Relaxed structures from a DFT study of interstitial O near the interface of amorphous ZrO2 on amorphous Al2O3

They can include metastable forms and reference structures, such as a clean host or a free molecule. Learned potentials proposed many of the starting structures, and made any amorphous part.

A periodic cell (Al52O159Zr40), relaxed in r2SCAN:
251
Lattice="11 0 0 0 11 0 0 0 23.5601" pbc="T T T"
O 0.73 4.529 0.095
Zr 0.041 6.552 0.183
Zr 1.136 9.464 0.326
Zr 4.616 2.243 0.42
O 2.325 0.144 0.521
O 9.565 3.232 0.472
O 3.851 5.364 0.482
O 6.992 7.119 0.537
Zr 8.122 1.875 0.816
O 9.944 8.245 1.008
Zr 4.443 10.004 1.03
Zr 7.928 8.758 1.053
O 1.427 7.593 1.439
O 4.354 7.743 1.422
O 8.493 10.904 1.473
O 9.68 0.766 1.617
O 0.909 1.976 1.609
O 7.446 4.886 1.599
O 6.312 9.833 1.71
Zr 5.384 5.716 1.917
O 4.328 1.03 1.987
O 4.976 3.634 2.038
Zr 10.965 3.772 2.139
O 10.182 5.796 2.085
O 0.677 9.883 2.302
O 6.932 1.597 2.578
Zr 2.021 0.585 2.749
O 3.249 9.822 2.665
O 1.607 4.326 3.015
Zr 10.636 8.118 2.958
O 8.452 8.934 3.102
Zr 2.956 7.874 3.227
O 6.677 6.673 3.346
Zr 8.319 5.317 3.41
O 3.93 6.094 3.369
Zr 7.354 10.764 3.482
Zr 5.17 2.327 3.606
O 9.515 3.581 3.625
O 1.198 7.03 3.967
O 3.27 1.561 4.108
O 6.946 3.904 4.227
O 8.985 0.665 4.301
O 9.425 6.951 4.348
O 0.949 0.727 4.466
O 6.031 9.539 4.456
Zr 2.674 4.881 4.574
O 4.41 3.854 4.733
O 10.941 9.015 4.847
Zr 7.472 7.918 4.886
O 6.457 1.415 5.139
Zr 8.34 2.482 5.059
O 3.403 8.368 5.111
O 1.728 3.345 5.608
Zr 10.383 10.807 5.552
O 7.544 5.965 5.7
O 8.501 9.538 5.712
Zr 0.111 7.132 5.816
Zr 2.325 1.377 5.979
Zr 5.846 4.725 6.01
O 1.693 5.843 6.137
Zr 4.75 9.401 6.158
O 4.157 0.377 6.284
O 10.052 1.962 6.301
O 10.218 5.377 6.447
O 4.214 5.905 6.487
O 6.438 8.255 6.635
O 7.748 3.482 6.727
O 1.31 10.823 6.78
O 4.896 3.212 7.199
Zr 0.713 4.104 7.223
O 1.03 8.019 7.406
Zr 5.761 1.343 7.454
O 7.784 0.746 7.605
Zr 8.468 5.314 7.604
O 9.939 10.416 7.595
Zr 2.891 6.849 7.703
Zr 7.84 9.514 7.654
O 1.61 2.327 7.907
O 8.938 7.507 7.891
O 6.417 5.278 8.001
O 3.7 8.723 7.958
O 5.824 10.285 7.956
Zr 9.512 1.583 8.262
O 9.999 3.726 8.433
O 1.555 5.409 8.542
Zr 0.747 9.823 8.453
O 3.971 0.964 8.871
Zr 5.089 4.172 9.038
O 6.169 2.366 9.246
O 4.1 6.033 9.429
O 0.017 0.739 9.514
Zr 4.306 10.022 9.542
O 8.594 5.565 9.633
O 8.455 9.486 9.637
Zr 2.245 1.75 9.783
O 3.21 3.628 9.793
O 2.186 10.397 9.841
Zr 9.417 7.488 9.963
O 8.924 2.159 10.134
O 5.811 8.482 10.15
O 0.064 8.693 10.054
O 2.292 7.395 10.266
Zr 2.114 5.327 10.506
Zr 9.608 4.046 10.634
O 0.81 3.705 10.652
O 5.779 10.944 10.727
O 5.611 4.043 11.078
O 10.651 6.072 11.105
Zr 4.507 7.25 11.076
Zr 5.636 1.886 11.153
Zr 7.261 9.658 11.243
Zr 10.171 0.827 11.458
O 3.704 1.604 11.454
O 3.688 9.085 11.465
O 8.405 7.866 11.636
Zr 1.567 8.938 11.57
O 1.283 1.42 11.764
O 8.183 0.386 11.981
O 8.256 4.455 12.181
O 3.252 5.915 12.205
O 6.167 6.553 12.235
O 10.172 2.7 12.284
Al 6.532 4.821 12.303
O 10.939 10.092 12.306
Al 0.878 3.155 12.373
Al 2.738 1.215 12.913
Al 10.776 6.279 12.877
O 6.466 2.143 12.983
O 1.146 7.452 13.029
O 0.68 4.775 13.212
Al 7.533 7.358 13.155
O 6.944 9.111 13.217
O 2.116 10.461 13.406
O 2.228 2.898 13.541
Al 8.113 1.36 13.554
O 9.109 6.332 13.708
O 4.256 0.637 13.819
Al 2.755 6.593 13.808
O 9.805 0.729 13.891
O 6.62 4.622 14.07
Al 0.317 10.671 14.061
Al 8.41 4.563 14.154
O 3.562 8.189 14.154
Al 5.613 1.537 14.428
Al 3.584 10.014 14.435
O 8.654 2.833 14.489
O 4.378 5.857 14.671
O 7.022 0.485 14.759
Al 1.526 4.084 14.834
O 6.767 7.305 14.929
Al 6.85 9.716 14.875
O 0.863 1.198 15.064
Al 10.231 2.122 15.099
Al 4.91 7.527 15.191
Al 5.396 4.61 15.323
O 1.943 5.83 15.25
O 10.821 9.641 15.408
O 10.837 3.834 15.498
O 5.18 9.499 15.47
O 5.211 2.807 15.601
O 8.227 9.176 15.84
O 8.424 5.213 15.976
O 3.071 10.807 15.956
Al 8.206 7.302 16.081
Al 2.181 1.337 16.22
O 2.385 3.191 16.165
O 9.977 7.078 16.39
O 9.67 1.23 16.524
Al 9.326 10.428 16.541
Al 10.237 5.185 16.613
Al 0.047 8.453 16.694
O 4.301 7.349 16.852
Al 2.254 6.252 16.988
O 5.843 4.891 17.071
Al 4.337 10.296 17.183
O 1.619 7.92 17.342
Al 5.499 2.393 17.365
O 5.301 0.715 17.523
Al 7.631 4.671 17.518
O 7.241 2.853 17.571
O 0.702 5.514 17.552
O 7.354 7.147 17.668
O 8.014 0.002 17.783
Al 8.529 1.674 17.758
O 10.33 9.687 17.824
O 2.445 1.542 17.931
Al 2.497 3.384 17.958
Al 5.608 7.611 17.986
O 9.555 4.365 18.106
O 3.163 5.171 18.075
O 5.522 9.329 18.204
O 2.958 10.071 18.393
O 4.366 3.152 18.582
Al 4.868 4.97 18.624
Al 2.118 8.657 18.876
Al 6.861 10.27 18.853
O 1.123 3.549 19.13
Al 0.118 5.066 19.226
O 9.149 2.042 19.34
O 7.602 5.13 19.269
O 5.29 6.573 19.34
Al 2.64 0.508 19.438
Al 8.028 6.983 19.429
Al 10.656 10.364 19.43
O 9.757 6.85 19.636
O 7.683 8.884 19.642
O 0.813 0.626 19.73
Al 8.785 3.827 19.772
O 0.668 8.982 19.849
O 1.107 6.223 20.221
O 3.033 7.917 20.167
O 6.685 0.423 20.267
Al 0.931 2.302 20.371
O 5.305 4.421 20.427
O 2.688 2.001 20.471
Al 3.925 3.208 20.567
Al 0.002 7.551 20.619
O 9.412 10.762 20.592
Al 8.249 1.263 20.728
O 10.221 4.25 20.728
O 3.712 10.645 20.75
O 7.797 3.011 21.031
Al 2.688 6.313 21.009
Al 5.771 6.071 21.108
O 7.272 7.012 21.124
O 2.955 4.539 21.339
Al 7.238 8.744 21.341
Al 3.957 8.906 21.343
Al 5.247 0.302 21.423
O 5.026 2.207 21.555
O 5.646 9.384 21.657
Al 6.333 3.454 21.799
O 4.386 6.95 21.886
O 0.397 2.411 22.084
O 0.086 8.067 22.321
Al 9.49 10.606 22.342
O 8.439 1.004 22.522
Al 10.336 3.892 22.523
O 6.445 5.069 22.499
O 8.327 9.289 22.625
O 2.031 6.407 22.727
O 9.408 5.564 22.909
O 3.149 8.895 23.039
O 0.088 10.904 22.967
Al 2.498 4.553 23.112
O 5.076 0.353 23.208
Al 1.268 1.53 23.441
O 2.754 2.777 23.397
O 6.51 2.758 23.476
Al 7.752 5.614 23.531
Al 3.527 7.091 23.512

A periodic cell (Al52O159Zr40, charge -2), relaxed in r2SCAN:
251
Lattice="11 0 0 0 11 0 0 0 23.5601" pbc="T T T"
Zr 0.013 6.521 0.256
Zr 1.12 9.402 0.282
O 2.372 0.1 0.509
Zr 4.549 2.189 0.457
O 3.909 5.243 0.46
O 6.714 6.766 0.598
Zr 8.156 2.286 0.933
Zr 8.075 8.185 0.916
O 10.174 8.581 0.954
Zr 4.589 9.864 0.957
O 8.702 0.224 1.247
O 4.357 7.647 1.423
O 1.439 7.541 1.469
O 6.494 9.548 1.467
O 7.397 4.603 1.599
O 0.893 1.796 1.743
Zr 5.467 5.622 1.919
O 4.346 0.954 2.02
O 4.914 3.55 2.099
O 9.95 6.237 2.121
O 9.478 3.161 2.264
O 0.891 9.823 2.385
O 6.879 1.582 2.583
O 3.467 9.741 2.634
Zr 2.168 0.418 2.679
Zr 10.654 8.12 2.939
O 8.588 8.832 2.946
O 1.464 4.26 3.021
Zr 7.561 10.705 2.965
Zr 2.979 7.838 3.141
Zr 8.555 5.087 3.288
O 6.905 6.548 3.305
Zr 0.148 2.862 3.416
O 3.949 6.067 3.382
Zr 5.142 2.283 3.662
O 1.27 6.955 3.979
O 3.225 1.51 4.13
O 8.897 0.678 4.293
O 0.781 0.972 4.322
O 6.962 3.865 4.264
O 6.237 9.681 4.322
Zr 2.612 4.913 4.483
O 9.499 6.965 4.503
O 9.646 3.873 4.587
O 4.309 3.837 4.787
Zr 7.559 7.886 4.803
O 0.056 9.07 4.815
O 3.49 8.424 5.027
Zr 8.204 2.46 5.27
O 6.236 1.658 5.4
O 1.431 3.332 5.445
Zr 10.304 10.783 5.548
O 7.457 6.029 5.846
Zr 0.182 7.17 5.775
O 8.649 9.426 5.764
Zr 2.271 1.424 5.988
Zr 5.814 4.72 6.037
Zr 4.83 9.485 5.997
O 1.728 5.79 6.145
O 4.072 0.4 6.327
O 10.047 1.879 6.358
O 4.265 5.987 6.494
O 6.446 8.349 6.522
O 1.249 10.865 6.676
O 10.259 5.636 6.769
O 7.692 3.533 6.888
Zr 0.662 4.157 7.228
O 4.803 3.281 7.287
O 1.08 8.065 7.399
O 7.772 0.792 7.513
Zr 5.704 1.393 7.466
Zr 8.395 5.398 7.638
Zr 7.831 9.514 7.646
O 9.939 10.424 7.641
Zr 2.944 6.871 7.688
O 1.712 2.413 7.853
O 3.727 8.749 7.912
O 5.821 10.323 7.946
O 8.736 7.593 8.044
O 6.352 5.328 8.092
Zr 9.489 1.564 8.287
Zr 0.769 9.838 8.424
O 10.026 3.682 8.456
O 1.585 5.427 8.551
O 3.957 0.996 8.908
Zr 5.064 4.21 9.092
O 6.16 2.402 9.282
O 0.055 0.802 9.515
O 4.064 6.076 9.464
Zr 4.308 10.023 9.488
O 8.61 5.581 9.673
O 8.442 9.608 9.678
Zr 2.247 1.786 9.792
O 2.188 10.402 9.821
O 3.172 3.657 9.881
Zr 9.397 7.54 9.997
O 0.049 8.753 10.028
O 8.904 2.158 10.167
O 5.796 8.494 10.159
O 2.261 7.438 10.319
Zr 2.063 5.369 10.518
Zr 9.595 4.045 10.634
O 0.768 3.73 10.671
O 5.752 10.962 10.729
O 5.575 4.056 11.136
O 10.666 6.114 11.117
Zr 4.476 7.284 11.11
Zr 5.609 1.899 11.166
Zr 7.232 9.696 11.252
Zr 10.157 0.834 11.462
O 3.677 1.605 11.476
O 3.68 9.124 11.479
Zr 1.561 8.972 11.571
O 8.386 7.901 11.656
O 1.263 1.431 11.776
O 8.164 0.411 12.005
O 8.244 4.467 12.2
O 3.232 5.934 12.226
O 10.156 2.697 12.309
Al 6.52 4.848 12.322
O 6.156 6.581 12.255
O 10.907 10.096 12.329
Al 0.857 3.168 12.383
Al 2.708 1.222 12.93
Al 10.769 6.302 12.89
O 6.438 2.143 13.003
O 1.133 7.476 13.059
O 0.656 4.787 13.225
Al 7.521 7.387 13.172
O 6.94 9.138 13.243
O 2.091 10.459 13.411
O 2.207 2.912 13.55
Al 8.087 1.369 13.571
O 9.098 6.354 13.716
Al 2.731 6.603 13.827
O 4.219 0.652 13.851
O 9.769 0.721 13.923
O 6.606 4.643 14.083
Al 0.281 10.663 14.089
Al 8.395 4.574 14.159
O 3.556 8.194 14.156
Al 5.589 1.542 14.449
Al 3.56 10.015 14.441
O 8.632 2.842 14.501
O 4.36 5.869 14.691
O 7.001 0.501 14.781
Al 1.504 4.076 14.848
O 6.76 7.324 14.942
Al 6.844 9.737 14.9
O 0.846 1.198 15.049
Al 10.207 2.12 15.108
Al 4.902 7.54 15.201
Al 5.382 4.621 15.334
O 1.918 5.821 15.267
O 10.81 3.835 15.499
O 5.168 9.513 15.471
O 10.808 9.663 15.479
O 5.207 2.825 15.605
O 8.214 9.201 15.877
O 8.395 5.225 15.979
O 3.028 10.766 15.967
Al 8.193 7.322 16.099
Al 2.149 1.302 16.227
O 2.344 3.162 16.177
O 9.956 7.084 16.414
O 9.676 1.249 16.553
Al 10.186 5.167 16.621
Al 9.314 10.45 16.608
Al 0.002 8.47 16.773
O 4.317 7.396 16.858
Al 2.166 6.223 17.011
O 5.824 4.89 17.078
Al 4.337 10.262 17.179
Al 5.494 2.39 17.37
O 1.58 7.895 17.374
O 5.246 0.721 17.46
Al 7.602 4.681 17.537
O 7.238 2.85 17.626
O 0.635 5.486 17.575
O 7.358 7.159 17.682
O 7.998 0.054 17.808
Al 8.577 1.709 17.825
O 2.369 1.493 17.937
O 10.276 9.689 17.913
Al 2.458 3.337 17.975
Al 5.615 7.619 17.998
O 9.483 4.306 18.08
O 3.108 5.156 18.061
O 5.564 9.343 18.218
O 2.972 10.016 18.391
O 4.309 3.128 18.53
Al 4.809 4.96 18.616
Al 2.1 8.63 18.907
Al 6.907 10.259 18.892
O 1.059 3.508 19.146
Al 0.081 5.057 19.259
O 7.592 5.164 19.282
O 5.263 6.558 19.31
Al 2.632 0.444 19.438
O 9.29 1.992 19.394
Al 8.059 7.002 19.444
O 9.791 6.816 19.644
O 7.797 8.911 19.634
Al 10.562 10.304 19.609
O 0.815 0.512 19.758
Al 8.712 3.791 19.755
O 0.648 8.93 19.869
O 1.12 6.169 20.246
O 3.019 7.877 20.184
O 6.721 0.351 20.328
Al 0.908 2.187 20.33
O 2.67 1.961 20.425
O 5.221 4.403 20.363
Al 3.887 3.183 20.57
O 10.116 4.318 20.706
Al 0.032 7.503 20.668
O 3.706 10.603 20.746
Al 8.329 1.206 20.801
O 7.597 2.878 20.765
O 9.411 10.727 20.862
Al 5.82 6.025 21.047
Al 2.703 6.263 21.047
O 7.238 7.083 21.07
Al 7.292 8.813 21.339
Al 3.977 8.853 21.34
Al 5.241 0.266 21.429
O 2.908 4.474 21.353
O 4.967 2.164 21.549
O 5.651 9.357 21.636
Al 6.317 3.354 21.779
O 4.424 6.878 21.846
O 0.385 2.295 22.051
O 6.55 4.987 22.324
O 0.245 8.026 22.34
Al 10.391 3.741 22.352
O 8.528 1.317 22.585
O 2.106 6.369 22.773
O 8.215 9.32 22.765
O 3.227 8.834 23.038
Al 9.268 10.788 22.999
Al 2.428 4.521 23.119
O 5.085 0.322 23.208
O 8.902 3.848 23.222
O 9.072 6.547 23.235
O 0.029 10.981 23.223
O 0.572 4.576 23.365
Al 1.23 1.475 23.533
O 6.408 2.725 23.495
O 2.651 2.75 23.473
Al 7.816 5.319 23.504
Al 3.63 6.984 23.488

A periodic cell (Al52O159Zr40, charge +1, net moment 1 μB), relaxed in r2SCAN:
251
Lattice="11 0 0 0 11 0 0 0 23.5601" pbc="T T T"
Zr 1.237 9.453 0.046
O 0.743 4.523 0.067
Zr 10.998 6.516 0.133
O 2.344 0.165 0.409
Zr 4.682 2.279 0.413
O 9.659 3.042 0.505
O 3.839 5.424 0.479
O 6.833 7.162 0.535
Zr 8.145 1.77 0.792
Zr 4.376 10.058 1.047
O 9.657 7.834 1.11
Zr 7.877 8.814 1.13
O 1.269 7.79 1.307
O 4.249 7.848 1.393
O 8.495 10.869 1.426
O 0.961 1.977 1.576
O 7.509 4.94 1.558
Zr 5.395 5.778 1.889
O 6.146 9.79 1.878
O 4.293 1.1 2.008
O 5.065 3.684 1.97
O 0.109 9.752 2.046
O 10.377 5.695 2.117
Zr 0.027 3.737 2.19
O 6.996 1.657 2.563
O 2.918 9.922 2.572
Zr 2.228 0.882 2.824
O 0.196 10.767 2.865
Zr 10.639 7.719 2.981
O 1.663 4.097 3.153
Zr 3.004 7.925 3.224
O 8.423 8.949 3.186
O 3.988 6.149 3.337
Zr 8.272 5.215 3.388
O 6.694 6.634 3.367
Zr 7.415 10.817 3.412
Zr 5.267 2.478 3.647
O 9.502 3.463 3.577
O 1.426 6.824 3.693
O 3.442 1.684 4.233
O 6.983 3.902 4.279
O 9.391 6.788 4.306
O 8.996 0.512 4.567
O 1.132 0.952 4.596
Zr 2.608 5.086 4.62
O 6.261 9.671 4.638
O 4.448 4.03 4.654
O 0.162 8.83 4.717
Zr 7.467 7.91 4.898
O 3.579 8.485 5.024
O 6.479 1.486 5.143
Zr 8.405 2.464 5.173
Zr 10.715 10.657 5.406
O 1.95 3.478 5.767
O 7.441 6.013 5.82
O 8.963 8.892 5.948
Zr 5.752 4.804 6.037
O 1.394 6.002 6.128
Zr 2.474 1.482 6.161
Zr 10.563 7.23 6.214
O 4.258 0.412 6.297
O 10.129 2.296 6.33
O 10.004 5.221 6.34
Zr 4.809 9.444 6.26
O 4.012 5.94 6.443
O 6.533 8.361 6.728
O 7.575 3.429 6.789
O 1.439 10.809 6.768
Zr 0.591 4.139 7.12
O 4.777 3.224 7.179
Zr 5.84 1.446 7.383
O 7.899 0.833 7.476
O 0.949 8.13 7.451
O 10.026 10.555 7.463
Zr 7.919 9.706 7.591
Zr 8.364 5.205 7.695
Zr 2.702 6.892 7.697
O 1.405 2.318 7.949
O 9.322 7.188 7.902
O 6.296 5.295 8.042
O 3.7 8.754 7.963
O 5.891 10.424 7.996
Zr 9.652 1.653 8.237
O 9.918 3.807 8.504
O 1.44 5.412 8.527
Zr 0.748 9.895 8.504
O 3.837 0.995 8.809
Zr 4.984 4.153 9.055
O 6.123 2.372 9.239
O 4.007 6.023 9.412
O 8.392 9.353 9.493
O 0.007 0.707 9.553
Zr 4.281 10.07 9.551
O 8.452 5.554 9.727
Zr 2.187 1.775 9.802
O 3.119 3.642 9.792
O 2.172 10.412 9.891
Zr 9.444 7.413 10.001
O 8.94 2.125 10.107
O 5.774 8.505 10.146
O 0.015 8.737 10.063
O 2.214 7.415 10.208
Zr 2.039 5.351 10.484
O 0.752 3.716 10.673
Zr 9.555 4.028 10.666
O 5.759 10.959 10.724
Zr 4.474 7.239 11.034
O 5.549 4.042 11.089
O 10.63 6.069 11.126
Zr 5.629 1.895 11.172
Zr 7.233 9.633 11.199
O 3.694 1.611 11.441
O 3.658 9.069 11.446
Zr 10.147 0.826 11.49
O 8.408 7.892 11.636
Zr 1.542 8.939 11.579
O 1.261 1.435 11.78
O 8.162 0.36 11.96
O 8.213 4.431 12.206
O 3.204 5.95 12.18
O 6.146 6.559 12.205
O 10.135 2.702 12.302
Al 6.492 4.827 12.302
O 10.929 10.092 12.316
Al 0.848 3.165 12.389
Al 2.729 1.226 12.91
Al 10.75 6.282 12.913
O 6.463 2.137 12.992
O 1.113 7.455 13.036
Al 7.503 7.363 13.137
O 0.644 4.776 13.232
O 6.893 9.116 13.174
O 2.106 10.468 13.399
O 2.214 2.909 13.541
Al 8.098 1.347 13.557
O 9.072 6.334 13.704
O 4.247 0.64 13.809
Al 2.734 6.599 13.803
O 9.796 0.729 13.875
O 6.588 4.63 14.071
Al 0.315 10.673 14.066
Al 8.375 4.549 14.157
O 3.536 8.193 14.157
Al 5.605 1.525 14.437
Al 3.57 10.017 14.428
O 8.633 2.822 14.503
O 4.358 5.858 14.658
O 7.012 0.464 14.752
Al 1.517 4.082 14.842
O 6.75 7.321 14.91
Al 6.837 9.693 14.853
O 0.851 1.199 15.068
Al 10.216 2.118 15.104
O 1.931 5.829 15.249
Al 4.889 7.528 15.182
Al 5.367 4.606 15.32
O 10.813 9.636 15.402
O 10.832 3.82 15.512
O 5.168 9.494 15.467
O 5.201 2.804 15.597
O 8.224 9.162 15.814
O 3.064 10.809 15.949
O 8.419 5.205 15.973
Al 8.205 7.286 16.058
Al 2.177 1.338 16.218
O 2.389 3.193 16.165
O 9.98 7.065 16.372
O 9.647 1.203 16.511
Al 9.319 10.403 16.535
Al 10.241 5.178 16.613
Al 0.047 8.441 16.675
O 4.3 7.337 16.85
Al 2.259 6.248 16.983
O 5.84 4.882 17.065
Al 4.346 10.291 17.164
O 1.621 7.918 17.321
Al 5.496 2.389 17.358
O 5.296 0.714 17.496
Al 7.628 4.657 17.51
O 7.241 2.841 17.571
O 0.707 5.515 17.557
Al 8.511 1.641 17.748
O 7.36 7.138 17.654
O 10.335 9.669 17.82
O 8.014 10.963 17.795
O 2.443 1.544 17.93
Al 2.509 3.384 17.955
Al 5.616 7.601 17.972
O 9.569 4.355 18.108
O 3.17 5.176 18.084
O 5.522 9.319 18.203
O 2.969 10.073 18.38
O 4.367 3.147 18.581
Al 4.878 4.963 18.618
Al 2.125 8.66 18.842
Al 6.87 10.231 18.873
O 1.145 3.549 19.134
Al 0.125 5.051 19.225
O 9.163 2.012 19.32
O 7.612 5.11 19.262
O 5.328 6.563 19.338
Al 2.666 0.51 19.425
Al 8.017 6.954 19.425
Al 10.669 10.363 19.416
O 9.747 6.841 19.632
O 0.834 0.615 19.738
O 7.664 8.832 19.67
Al 8.807 3.805 19.756
O 0.691 8.984 19.844
O 3.052 7.902 20.113
O 1.093 6.224 20.232
O 6.692 0.421 20.255
Al 0.955 2.295 20.36
O 5.333 4.398 20.414
O 2.713 1.993 20.478
Al 3.945 3.205 20.573
Al 10.99 7.56 20.585
O 9.423 10.716 20.592
Al 8.267 1.236 20.701
O 10.235 4.217 20.733
O 3.756 10.649 20.723
O 7.829 2.992 21.02
Al 2.691 6.316 20.977
Al 5.776 6.039 21.101
O 7.301 6.95 21.172
O 2.976 4.554 21.332
Al 4.013 8.897 21.254
Al 5.28 0.291 21.437
Al 7.25 8.688 21.377
O 5.041 2.215 21.601
O 5.676 9.381 21.642
Al 6.377 3.435 21.796
O 4.401 6.954 21.844
O 0.442 2.392 22.075
O 0.045 8.118 22.302
Al 9.455 10.554 22.35
O 8.426 0.964 22.484
Al 10.338 3.827 22.536
O 6.397 5.036 22.527
O 2.031 6.45 22.705
O 8.323 9.234 22.665
O 9.377 5.471 22.932
O 3.178 8.919 22.923
O 0.014 10.911 23.039
Al 2.515 4.586 23.1
O 5.13 0.346 23.239
Al 1.341 1.577 23.422
O 2.814 2.822 23.412
O 6.61 2.698 23.472
Al 7.704 5.714 23.491
Al 3.556 7.121 23.454
